Within r²SCAN+rVV10, the (10-10) surface plane of Y3CoAl3Sn2 [P-62m, #189] (thickness t = 18.6 Å) is found to have a work function of 3.63 eV.
Within r2SCAN, the (10-11) surface of BaGa2Ge2 [P-3m1] (10.0 Å film) (remark: doubtful) is found to have a work function of 3.30 eV.
The (010) surface of Nb5Cr [Cmmm] (6.7 Å film) was studied in HSE12s (remark: doubtful: the k-mesh, or the interpolation on it, may be too coarse), where its work function equals 4.63 eV.
Within r2SCAN, the (1 0 1) surface plane of PdNiSn4 [P4/mmm, #123] (thickness t = 3.7 Å) (remark: doubtful) is found to have a work function of 4.31 eV.
The (010) surface of Ti3MoIr2 [Cmmm] (13.1 Å film) was studied in r2SCAN, where its work function equals 4.41 eV.
A (100) film of TaW4Mo4 (slab thickness of about 10 Å, surface indexed in the ordered cell) was studied in r2SCAN, where its work function equals 4.17 eV.
Within HSE06, a (101) film of Mg3Zr4 (thickness ≈ 9 Å, indexed as {771} in the underlying cubic cell, In substituted for the outermost Mg) is found to have a work function of 3.45 eV.
Within vdW-DF2, the (1 1 0) surface plane of Ti4Nb4Ir [I4/mmm, #139] (thickness t = 13.6 Å) is found to have a work function of 4.89 eV.